First-principles data

vdW-DF2 gives a sheet of As4S3Se3 an electron affinity of 5.35 eV.